At the r2SCAN+rVV10 level, ZnBa2Si2S7 (space group C2/c) shows an elastic tensor component C44 of 19.0 GPa, an elastic tensor component C55 of 20.7 GPa, an elastic tensor component C66 of 13.0 GPa, an elastic tensor component C15 of -4.4 GPa, an elastic tensor component C25 of 1.9 GPa and an elastic tensor component C35 of -6.4 GPa.
According to r²SCAN, GaPdMg4 (space group C2/c) has a resistivity × MFP, worst axis of 21.0 ×10⁻¹⁶ Ω m².